Simulation summary

With G0W0 with spin-orbit coupling, we obtain for CaSbF₅ [Cmcm] a calculated electronic band gap of 8.13 eV.
Calculations on the (001) face of Pd₅TlSe [P4/mmm] with r2SCAN yield a meta-GGA (r2SCAN) adsorption energy for *H of -0.89 eV, a ΔE_CO* (r2SCAN) of -1.906 eV and an atomic hydrogen adsorption energy minus CO adsorption energy from the r²SCAN meta-GGA of 1.02 eV.
Calculations on Ba2PrSbO6 [R-3] with the study of doping limits (r2SCAN, against HSE06's band edges) yield an n-type pinning energy below the CBM of 1.67 eV and a p-type doping limit above the VBM of 1.05 eV.
With r2SCAN, we obtain for BaLaN₄ [C2] a bulk modulus K of 80 GPa.
Calculations on Mn₃Al₄ [Immm] with revTPSS yield a total magnetic moment per atom of 0.00 μB per atom.
Calculations on a H interstitial defect in Cd₂OSe [I4̄2d] with a hydrogen-like model (on r2SCAN's band mass) (remark: a hydrogen-like estimate) yield a donor energy level below the bottom of the conduction band of 0.01 eV and a depth ΔE of the deepest defect level from the closer of Ec and Ev of 0.01 eV.
Calculations on Fe5Ni7 [C2/m] with r2SCAN yield a total magnetic moment per atom of 1.60 μB per atom.
Calculations on Nd₂ScSi₂ [P4/mbm] with r2SCAN (remark: 4f moments left out) yield a total magnetic moment per atom of 0.09 μB per atom.